Computed values

We ran DFT (PBE) on H-site F in MoH (space group P42/mmc, no. 131) (12.5% F-doped) and found that its density of states within about 0.4 eV of the Fermi level is 0.487 states/eV per atom.

When Sb substituting for Si in GeSi2C2Sn (space group Cm) (1 in 10) is calculated with DFT (PBE), the density of states within about 0.4 eV of the Fermi level is 0.248 states/eV per atom.

When TaMnFe4 (space group P63mc, no. 186) is calculated with RPBE, the density of states within about 0.4 eV of the Fermi level is 1.135 states/eV per atom, the spin polarisation near the Fermi level is -7.10 % and the largest spin moment on one atom is 2.966 μB.

We ran DFT (PBEsol) on Si-site Al (site 2 of 4) in Ni3IrSi4 (space group Pm, no. 6) (25% Al-doped) and found that its density of states within about 0.4 eV of the Fermi level is 0.279 states/eV per atom.

When Hf2ZrTi5N4 (space group Amm2, no. 38) is calculated with DFT (PBEsol), the density of states within about 0.4 eV of the Fermi level is 0.502 states/eV per atom and the energy of mixing from Zr3Ti5N4 and Hf3Ti5N4 in the Amm2 structure is -0.603 meV/atom.

When a neutral Ti-on-Si antisite (next to 4 Si, 2 Ti and 2 Zr) in ordered Zr0.25Ti0.75Si2 (space group Amm2, no. 38) (36-atom supercell) is calculated with vdW-DF-C09, the density of states within about 0.4 eV of the Fermi level is 0.386 states/eV per atom.

When KNi2In9 (space group P6/mmm, no. 191) is calculated with DFT-LDA, the density of states within about 0.4 eV of the Fermi level is 0.326 states/eV per atom.

We ran DFT (PBE) on vanadium-site W in rutile vanadium(IV) oxide (space group P42/mnm, no. 136) (1-in-8 replacement) and found that its density of states within about 0.4 eV of the Fermi level is 0.470 states/eV per atom, its spin polarisation near the Fermi level is 84.50 %, its net spin moment of the cell is 8.999 μB and its largest spin moment on one atom is 1.062 μB.

When HfZrN2 (space group P-6m2) (under -1.2% of biaxial strain in the (0001) plane) is calculated with DFT (PBEsol), the density of states within about 0.4 eV of the Fermi level is 0.255 states/eV per atom.

We ran r²SCAN+rVV10 on Mo-site Sb in TiNb2MoN4 (space group P-6m2, no. 187) (1-in-4 replacement) and found that its density of states within about 0.4 eV of the Fermi level is 0.471 states/eV per atom.

When a neutral Mg-on-Y antisite in Mg2Y Laves phase (36-atom supercell) is calculated with DFT (PBEsol), the density of states within about 0.4 eV of the Fermi level is 1.015 states/eV per atom.

We ran DFT (PBE) on La-site Y in CaCu5-type lanthanum pentanickel (25% Y-doped) and found that its density of states within about 0.4 eV of the Fermi level is 1.113 states/eV per atom, its spin polarisation near the Fermi level is -33.11 %, its net spin moment of the cell is 5.699 μB and its largest spin moment on one atom is 0.361 μB.

We ran DFT (PBEsol) on NiPtCd2Al8 (space group P2/m) and found that its density of states within about 0.4 eV of the Fermi level is 0.312 states/eV per atom.

When Si substituting for P in In2PSb (space group R3m) (25% Si) is calculated with MS2, the density of states within about 0.4 eV of the Fermi level is 0.185 states/eV per atom.

We ran DFT (PBEsol) on HfZn2Ge (space group P4/mmm) and found that its density of states within about 0.4 eV of the Fermi level is 0.352 states/eV per atom.

We ran DFT (r2SCAN) on neutral C at an interstitial site in fcc aluminium (27-atom supercell) and found that its density of states within about 0.4 eV of the Fermi level is 0.371 states/eV per atom.

We ran PW91 on Nb8CN7 (space group P-3m1, no. 164) and found that its density of states within about 0.4 eV of the Fermi level is 0.278 states/eV per atom.

When a neutral Al monovacancy in Ag3Cu3AlSn (space group Pm, no. 6) (32-atom supercell) is calculated with DFT (r2SCAN), the density of states within about 0.4 eV of the Fermi level is 0.282 states/eV per atom.

We ran DFT (PBEsol) on Ge-site Al in ordered NiGe0.25Si0.75 (space group R3, no. 146) (1-in-4 replacement) and found that its density of states within about 0.4 eV of the Fermi level is 0.369 states/eV per atom.

We ran DFT (PBE) on Ti-site Nb in ordered Hf1.5Ti0.5N (space group Cc, no. 9) (1-in-6 replacement) and found that its density of states within about 0.4 eV of the Fermi level is 0.464 states/eV per atom.

When Hf-site Nb in HfNi2Si2 (space group I4/mmm, no. 139) (1-in-5 replacement) is calculated with DFT-LDA, the density of states within about 0.4 eV of the Fermi level is 0.534 states/eV per atom.

When Bi-site Ge in BiTaS4 (space group P-6m2, no. 187) (1-in-4 replacement) is calculated with PBE+D3(BJ), the density of states within about 0.4 eV of the Fermi level is 0.602 states/eV per atom.

We ran DFT (PBE) on W2CuAl5 (space group P4/mmm) and found that its density of states within about 0.4 eV of the Fermi level is 0.156 states/eV per atom.

When a neutral Ti-on-Ni antisite in NiTi2 (space group Fm-3m) (24-atom cell) is calculated with DFT-LDA, the density of states within about 0.4 eV of the Fermi level is 1.557 states/eV per atom.

When Al-site Cd (3-fold site) in nickel trialuminide (space group R-3m, no. 166) (8.33% Cd-doped) is calculated with vdW-DF-cx, the density of states within about 0.4 eV of the Fermi level is 0.368 states/eV per atom.

When In4P3N (space group P-43m) is calculated with DFT (PBEsol) (remark: doubtful), the density of states within about 0.4 eV of the Fermi level is 0.061 states/eV per atom.

When Si2CGe (space group Cm, no. 8) (ε_biaxial = +2%, strain plane (10-10) in the ordered-cell basis) is calculated with optB88-vdW, the density of states within about 0.4 eV of the Fermi level is 0.230 states/eV per atom.

We ran DFT (PBE) on N-site P in cubic zirconium(III) nitride (25% P-doped) and found that its density of states within about 0.4 eV of the Fermi level is 0.394 states/eV per atom.

When a neutral Zr monovacancy in C15 ZrMo2 (space group Fd-3m, no. 227) (24-atom supercell) is calculated with DFT-LDA, the density of states within about 0.4 eV of the Fermi level is 0.850 states/eV per atom.

When a neutral Hf monovacancy in FeB-type hafnium monosilicide (32-atom supercell) is calculated with optB88-vdW, the density of states within about 0.4 eV of the Fermi level is 0.367 states/eV per atom.

When Be-site Li (site 3 of 3) in Be5Fe2Al4 (space group C2/m, no. 12) (1-in-15 replacement) is calculated with DFT-LDA, the density of states within about 0.4 eV of the Fermi level is 0.389 states/eV per atom.

We ran PBE+D3(BJ) on ZnCuAl4O8 (space group F-43m, no. 216) (remark: doubtful) and found that its density of states within about 0.4 eV of the Fermi level is 0.235 states/eV per atom and its spin polarisation near the Fermi level is -78.73 %.